Computed values

Al2In3As5 (space group R3m, #160), +4.5% uniaxial strain along [0001] | r2SCAN meta-GGA | strain energy Es: 17.88 meV per atom | axial stress under uniaxial loading (tensile positive): 4.853 GPa
SnLi2Na2O4 (space group C2/m, #12), +3% uniaxial strain along [100], other dimensions held | r2SCAN meta-GGA | nearest-neighbor distance averaged over all atoms: 2.049 angstrom | min. Sn–1NN distance: 2.047 angstrom | d_max from Sn to its first coordination shell: 2.147 angstrom
LaCuTe2 (space group P-421m) | DFT (PBEsol) | highest Γ-point phonon frequency of the simulation cell: 161.1 cm⁻¹
Ti2In2O7 (space group C2/m, #12) | CAM-B3LYP+SOC | theoretical smallest direct gap: 7.952 eV